baddeleyite (zirconia), fluorine–strontium complex (F_O–Sr_Zr), charge 0, spin 1/2, on the O site with 3 Zr at a mean 2.09 Å, about C1 symmetry, nucleus: Zr with 7 O at 2.05 to 2.25 Å, 3.12 Å from the atom with the most spin by DD-PBE0 on HSE06 geometries (remark: this charge is never the stable one; the isotropic part is numerically unsure by about 3 MHz; the isotropic part lacks core polarization) -> a_iso(⁹¹Zr) 4.01 MHz
HZO (HfZrO4) [Pc, No. 7], gallium–titanium complex (Ga_Hf–Ti_Hf), polar orthorhombic phase, Hf and Zr in alternate (001) planes, charge 0, spin 1/2, about C1 symmetry, nucleus: Zr with 7 O at 2.03 to 2.25 Å, 2.18 Å from the atom with the most spin by r2SCAN on HSE06 geometries (remark: hardly checked against measurements for such a metal; a lower, rearranged state exists; the isotropic part is numerically unsure by about 3 MHz; the isotropic part lacks core polarization; in a test radical the isotropic part was over 25% off the all-electron value) -> a_iso(⁹¹Zr) 4.87 MHz